Calculated properties

Within MACE-MPA-0 (machine-learned potential), RhCo in Fd-3m is found to have a transverse elastic wave velocity in the polycrystal of 3.405 km/s and a Θ_D (elastic) of 479.8 K.
In2AlP2As in P3m1 was studied in DFT-PBEsol, where its transverse elastic wave velocity in the polycrystal equals 2.735 km/s and its Θ_D (elastic) equals 312.6 K.